Calculated properties

crystal, system, functional, remark, result
W(110) surface covered by half a monolayer of oxygen on triply coordinated sites in a (2×1) pattern, "reaction RuCp2 → Ru(C5H5)* + C5H5* (RuCp2 = bis(cyclopentadienyl)ruthenium), 1.13 nm² cell", rev-vdW-DF2//r2SCAN+rVV10, r2SCAN+rVV10 missed its lab check on barriers; a lower path may exist; the saddle may be that of another motion, reaction barrier from the adsorbed state 1.61 eV; ΔE_TS (vs. separated reactants) 0.99 eV
a-HfO₂ (6.7 OH/nm²) bearing O-Co(C₅H₅)* formed by O-H* + Cp2Co → O-Co(C₅H₅)* + CpH, "H2 adsorbed, 1.19 nm² cell, gas at 10 Pa", transition-state theory on r2SCAN+rVV10, not checked against measurements; one patch of a glass that a learned potential made; the precursor's own reaction is doubtful; the reference surface relaxed to a lower form, "log10 of the equilibrium fractional coverage by the intact molecule at 250 °C, ignoring reactions -7.5"
clean (100) surface of TiN, "H2O adsorbed on a full inhibitor layer of trimethoxy(propyl)silane (bound by Si(nPr)(OMe)3 → SiC5H13O2* + CH3O*; 1.7 per nm²), 1.78 nm² cell", transition-state theory on optB88-vdW//r2SCAN+rVV10, r2SCAN+rVV10 missed its lab check on layers' densities and losses, "Arrhenius parameter E_a of molecular desorption at 250 °C 0.47 eV; 150 °C rate constant for desorption as the intact molecule, as log10(k/s⁻¹) 11.2; 250 °C rate constant for desorption as the intact molecule, as log10(k/s⁻¹) 12.3; 350 °C rate constant for desorption as the intact molecule, as log10(k/s⁻¹) 13.0"
bare Ru(0001), "reaction [C6H17N2Si]* + HfCp2Me2 → Me* + [C6H17N2Si]Hf(C5H5)2Me* (HfCp2Me2 = bis(cyclopentadienyl)dimethylhafnium) at a full inhibitor layer of bis(dimethylamino)dimethylsilane (bound by SiMe2(NMe2)2 → SiC6H17N2* + ½ H2; 1.9 per nm²), 1.57 nm² cell, gas at 10 Pa", transition-state theory on optB88-vdW//r2SCAN+rVV10, not checked against measurements; an unconfirmed saddle; with estimated vibrations, log10(k/s⁻¹) from the adsorbed state at 250 °C -9.4
non-crystalline SiO₂ with 4.1 surface OH groups per square nanometer, "reaction [C4H12NSi]* + RuCpEt(CO)2 → [C4H12NSi]Ru(C5H5)Et(CO)* + CO (RuCpEt(CO)2 = dicarbonyl(cyclopentadienyl)(ethyl)ruthenium) at a full inhibitor layer of bis(dimethylamino)dimethylsilane (bound by SiMe2(NMe2)2 + H* → SiC4H12N* + C2H7N; 2.1 per nm²), less one molecule per cell,, 1.45 nm² cell, gas at 10 Pa", transition-state theory on ωB97M-V//r2SCAN+rVV10, not checked against measurements; an unconfirmed saddle; one patch of a glass that a learned potential made; the reference layer relaxed to a lower form; the slab has a lower form; with estimated vibrations, log10(k/s⁻¹) from the adsorbed state at 250 °C -8.9
"amorphous Si₃N₄, surface groups: 4.3 NH₂/nm² + 4.3 NH/nm²", "reaction [C8H17O3P]H* + Hf(NMe2)4 → [C8H17O3P]Hf(NMe2)3* + HNMe2 (Hf(NMe2)4 = tetrakis(dimethylamido)hafnium) at a full inhibitor layer of octylphosphonic acid (bound by OctPO3H2 + NH2* → PC8H18O3* + NH3; 4.3 per nm²), less one molecule per cell,, 1.16 nm² cell, gas at 10 Pa", transition-state theory on optB88-vdW//r2SCAN+rVV10, "not checked against measurements; from a constrained structure, not a true saddle; its edge-sharing tetrahedra may be unusually reactive; one patch of a glass that a learned potential made; the reference layer relaxed to a lower form; the slab has a lower form; with estimated vibrations", "log10 of net reaction events per site per second at 150 °C, disregarding competing reactions -10.3; log10 of net reaction events per site per second at 250 °C, disregarding competing reactions -9.6; log10 of net reaction events per site per second at 350 °C, disregarding competing reactions -9.1"
clean Cu(111), "reaction Ta(NMe2)5 → C10H29N5Ta* + H* (by C-H scission; Ta(NMe2)5 = pentakis(dimethylamido)tantalum) at a full inhibitor layer of aniline (bound by aniline → C6H6N* + ½ H2; 5.4 per nm²), less one molecule per cell,, 1.48 nm² cell, gas at 10 Pa", transition-state theory on optB88-vdW//r2SCAN+rVV10, "not checked against measurements; from a constrained structure, not a true saddle; the final products' energy is unknown; with estimated vibrations", "log10 of net reaction events per site per second at 150 °C, disregarding competing reactions -33.9; log10 of net reaction events per site per second at 250 °C, disregarding competing reactions -27.8; log10 of net reaction events per site per second at 350 °C, disregarding competing reactions -23.5"
silicon (100)-(2×1) surface in which every dimer carries one NH₂ group and one hydrogen atom (NH₂ always on the same side of the row), "tricarbonyl(trimethylenemethane)ruthenium adsorbed on a full inhibitor layer of butanethiol (bound by BuSH + NH2* → C4H9S* + NH3; 3.4 per nm²), 1.18 nm² cell, gas at 10 Pa", transition-state theory on HSE06-D3(BJ)//r2SCAN+rVV10, not checked against measurements; with estimated vibrations, "log10 of the equilibrium fractional coverage by the intact molecule at 250 °C, ignoring reactions -9.9"